Calculated properties

With PBEsol, we obtain for Ge3Sn5 (Cm) an electronic density of states near the Fermi level (within about 0.4 eV) of 0.182 states/eV per atom.